crystal, system, theory, remark, "thickness-extensional coupling factor squared, k_t² [%]"
"AlN (wurtzite), Li content 4.17% and V content 4.17% of cation sites", "no applied stress, one SQS realization with cell contents Al₄₄Li₂V₂N₄₈", r2SCAN, the same calculation in r2SCAN+rVV10 missed its lab check, 7.1